Compound & Symmetry & Functional & Result \\
\hline
Zn3Au2Ba & P6/mmm & r2SCAN & per-atom electron population of the occupied Ba(5p) states 6.0; Ba 5p-band center vs. EF (occupied states) -13.70 eV; per-atom electron population of the occupied Au(5d) states 9.8; Au 5d-band center vs. EF (occupied states) -4.87 eV; per-atom electron population of the occupied Zn(3d) states 10; Zn 3d-band center vs. EF (occupied states) -7.60 eV \\
Ga3Au2Ag3 & Cmcm & r2SCAN & per-atom electron population of the occupied Ag(4d) states 9.8; Ag 4d-band center vs. EF (occupied states) -5.00 eV; per-atom electron population of the occupied Au(5d) states 9.6; Au 5d-band center vs. EF (occupied states) -5.22 eV; per-atom electron population of the occupied Ga(4s) states 1.3; Ga 4s-band center vs. EF (occupied states) -6.57 eV \\
Ag2Au8Ga & C2/m & r2SCAN & per-atom electron population of the occupied Ga(4p) states 2.4; Ga 4p-band center vs. EF (occupied states) -4.45 eV \\
TaRbCs2Po4 & I-42m & r2SCAN+rVV10 & per-atom electron population of the occupied Po(6p) states 4.7; normalized first moment of the occupied Po 6p projected density of states about the VBM -1.26 eV \\
Cm(OH)2Cl & P2_1/m & r2SCAN & Cm 6d orbital occupancy per atom 1.1; occupied Cm 6d band center relative to the VBM -3.05 eV; Cm 5f orbital occupancy per atom 7.1; occupied Cm 5f band center relative to the VBM -0.72 eV; per-atom electron population of the occupied O(2p) states 4.9; normalized first moment of the occupied O 2p projected density of states about the VBM -3.07 eV \\
IrRhGe2 & P2_1/m & r2SCAN & per-atom electron population of the occupied Rh(4d) states 8.4; Rh 4d-band center vs. EF (occupied states) -2.66 eV; per-atom electron population of the occupied Ir(5d) states 8.1; Ir 5d-band center vs. EF (occupied states) -2.96 eV; per-atom electron population of the occupied Ge(4s) states 1.4; Ge 4s-band center vs. EF (occupied states) -9.16 eV \\
C9H3FMn2O6 & C2/c & r2SCAN+rVV10 & per-atom electron population of the occupied O(2p) states 4.7; normalized first moment of the occupied O 2p projected density of states about the VBM -4.94 eV; per-atom electron population of the occupied F(2p) states 5.7; normalized first moment of the occupied F 2p projected density of states about the VBM -5.71 eV \\
C22H24O16Sm2 & P-1 & r2SCAN+rVV10 & per-atom electron population of the occupied O(2p) states 4.8; normalized first moment of the occupied O 2p projected density of states about the VBM -3.19 eV \\
Rb2LaCeTe4 & P2/m & r2SCAN+rVV10 & per-atom electron population of the occupied Rb(4p) states 6.0; normalized first moment of the occupied Rb 4p projected density of states about the VBM -11.50 eV; per-atom electron population of the occupied La(5d) states 1.8; per-atom electron population of the occupied La(4f) states 0.2; normalized first moment of the occupied La 4f projected density of states about the VBM -1.45 eV; per-atom electron population of the occupied Ce(5d) states 1.7 \\
Sc8Ru2In & Imm2 & r2SCAN & per-atom electron population of the occupied Sc(3d) states 1.8; Sc 3d-band center vs. EF (occupied states) -1.45 eV; per-atom electron population of the occupied Ru(4d) states 7.5; Ru 4d-band center vs. EF (occupied states) -2.12 eV; per-atom electron population of the occupied In(5s) states 1.3; In 5s-band center vs. EF (occupied states) -6.22 eV \\
Cr5Mo3 & Cmmm & r2SCAN & per-atom electron population of the occupied Mo(4d) states 5.2; Mo 4d-band center vs. EF (occupied states) -2.85 eV; per-atom electron population of the occupied Cr(3d) states 5.0; Cr 3d-band center vs. EF (occupied states) -2.34 eV \\
C32H30S2 & P-1 & r2SCAN+rVV10 & per-atom electron population of the occupied C(2p) states 3.1; per-atom electron population of the occupied H(1s) states 0.7; normalized first moment of the occupied H 1s projected density of states about the VBM -6.06 eV; per-atom electron population of the occupied S(3p) states 4.1; normalized first moment of the occupied S 3p projected density of states about the VBM -3.03 eV \\
Al2Ga2Sr & P4/nmm & r2SCAN & per-atom electron population of the occupied Ga(4s) states 1.1; Ga 4s-band center vs. EF (occupied states) -6.80 eV; per-atom electron population of the occupied Ga(4p) states 2.5; Ga 4p-band center vs. EF (occupied states) -3.13 eV; per-atom electron population of the occupied Al(3p) states 2.2; Al 3p-band center vs. EF (occupied states) -3.64 eV \\
Al4CuIrSr2 & Amm2 & r2SCAN & per-atom electron population of the occupied Ir(5d) states 8.4; Ir 5d-band center vs. EF (occupied states) -2.88 eV; per-atom electron population of the occupied Cu(3d) states 9.7; Cu 3d-band center vs. EF (occupied states) -3.67 eV; per-atom electron population of the occupied Al(3p) states 2.5; Al 3p-band center vs. EF (occupied states) -2.77 eV \\
AcBa2SbO6 & R-3 & r2SCAN & per-atom electron population of the occupied Sb(5s) states 0.7; normalized first moment of the occupied Sb 5s projected density of states about the VBM -6.68 eV; per-atom electron population of the occupied Sb(5p) states 1.1; normalized first moment of the occupied Sb 5p projected density of states about the VBM -3.59 eV; per-atom electron population of the occupied O(2p) states 5.1; normalized first moment of the occupied O 2p projected density of states about the VBM -1.42 eV \\
CeAsO4F & Pnma & r2SCAN & per-atom electron population of the occupied As(4p) states 1.1; normalized first moment of the occupied As 4p projected density of states about the VBM -4.19 eV; per-atom electron population of the occupied O(2p) states 4.8; normalized first moment of the occupied O 2p projected density of states about the VBM -1.85 eV; per-atom electron population of the occupied F(2p) states 5.4; normalized first moment of the occupied F 2p projected density of states about the VBM -2.53 eV \\
Al7Au4La3 & C2/m & r2SCAN & per-atom electron population of the occupied La(5d) states 2.4; La 5d-band center vs. EF (occupied states) -2.52 eV; per-atom electron population of the occupied La(4f) states 0.2; La 4f-band center vs. EF (occupied states) -2.04 eV; per-atom electron population of the occupied Au(5d) states 9.5; Au 5d-band center vs. EF (occupied states) -5.50 eV \\
BaMnCO3F2 & P6_3/m & r2SCAN+U & per-atom electron population of the occupied O(2p) states 4.9; normalized first moment of the occupied O 2p projected density of states about the VBM -4.50 eV; per-atom electron population of the occupied F(2p) states 5.8; normalized first moment of the occupied F 2p projected density of states about the VBM -3.89 eV \\
SrCuCoF6 & C2 & r2SCAN+U & per-atom electron population of the occupied Cu(3d) states 9.1; normalized first moment of the occupied Cu 3d projected density of states about the VBM -2.02 eV; per-atom electron population of the occupied Co(3d) states 7.1; normalized first moment of the occupied Co 3d projected density of states about the VBM -2.33 eV; per-atom electron population of the occupied F(2p) states 5.7; normalized first moment of the occupied F 2p projected density of states about the VBM -4.13 eV \\
RhNi2Ca2 & Immm & r2SCAN & per-atom electron population of the occupied Ni(3d) states 9.0; Ni 3d-band center vs. EF (occupied states) -1.54 eV; per-atom electron population of the occupied Rh(4d) states 8.7; Rh 4d-band center vs. EF (occupied states) -2.25 eV \\
Rh5MnSc2B2 & P4/mbm & r2SCAN & per-atom electron population of the occupied Sc(3d) states 1.7; Sc 3d-band center vs. EF (occupied states) -2.71 eV; per-atom electron population of the occupied Mn(3d) states 5.5; Mn 3d-band center vs. EF (occupied states) -2.68 eV; per-atom electron population of the occupied Rh(4d) states 8.3; Rh 4d-band center vs. EF (occupied states) -3.08 eV \\
Sb8Se3S9 & P-1 & r2SCAN+rVV10 & per-atom electron population of the occupied Sb(5s) states 1.9; normalized first moment of the occupied Sb 5s projected density of states about the VBM -8.15 eV; per-atom electron population of the occupied Sb(5p) states 2.4; per-atom electron population of the occupied Se(4p) states 4.4; normalized first moment of the occupied Se 4p projected density of states about the VBM -2.44 eV; per-atom electron population of the occupied S(3p) states 4.6 \\
AlPd4La & Cmmm & r2SCAN & per-atom electron population of the occupied Al(3p) states 2.1; Al 3p-band center vs. EF (occupied states) -3.26 eV \\
GaNi4Sr2Ge3 & P-4m2 & r2SCAN & per-atom electron population of the occupied Ge(4s) states 1.6; Ge 4s-band center vs. EF (occupied states) -8.80 eV; per-atom electron population of the occupied Ge(4p) states 3.3; Ge 4p-band center vs. EF (occupied states) -3.00 eV \\